r2SCAN+U predicts that CaLaV2O6 in Pm has a bulk over shear modulus of 1.95, a longitudinal sound speed of 7.57 km/s, a transverse sound speed of 4.18 km/s, a mean sound speed of 4.65 km/s, a Debye temperature of 615 K and a minimum lattice thermal conductivity of 1.7 W/(m K).
r2SCAN predicts that orthorhombic Ca2AgZn in Amm2, No. 38 has a states at the Fermi level of 0.63 per eV per atom.
r2SCAN gives Mo5Re24 in I-43m a formation energy of 0.0 eV per atom.
r2SCAN+rVV10 predicts that monoclinic NaBa2AlP3 in C2/m, No. 12 has an electron mass (along a) of 0.29 m_e, an electron mass (along b) of 0.53 m_e and an electron mass (normal to the ab plane) of 7.0 m_e.
r2SCAN+rVV10 gives C5H9EuN2O8 in C2221 an electrons per atom (filled shells, N 2p) of 4.1, a band centre from the valence band top (filled shells, N 2p) of -5.58 eV, an electrons per atom (filled shells, H 1s) of 0.7, a band centre from the valence band top (filled shells, H 1s) of -6.21 eV, an electrons per atom (filled shells, Eu 5d) of 1.2 and a band centre from the valence band top (filled shells, Eu 5d) of -4.27 eV.
r2SCAN predicts that orthorhombic La3Cu2Ge3 in Cmcm, No. 63 has a unscreened plasma energy of free electrons of 1.95 eV, a least unscreened plasma energy over polarisations of 1.38 eV, a lowest plasmon of 13.39 eV, a sunlight absorbed by an opaque piece of 52 %, a daylight through a 10 nm film of 29 % and a width of hyperbolic range of 0.00 eV.
r2SCAN+U+rVV10 shifted to the HSE06 gap gives InTi2Cl8 in C2/m an electronic permittivity of 18.0, a refractive index at 589 nm of 1.94, a birefringence at long wavelengths of 4.908, a birefringence at 589 nm of 0.368, an onset of direct absorption at 1 per μm of 0.30 eV and a calculated onset above band gap of 0.00 eV.
r2SCAN gives orthorhombic Pd3Sn in Pmmn, No. 59 an electrons per atom (filled shells, Pd 4d) of 9.4, a band centre from the Fermi level (filled shells, Pd 4d) of -2.91 eV, an electrons per atom (filled shells, Sn 5s) of 1.3, a band centre from the Fermi level (filled shells, Sn 5s) of -8.22 eV, an electrons per atom (filled shells, Sn 5p) of 2.5 and a band centre from the Fermi level (filled shells, Sn 5p) of -4.07 eV.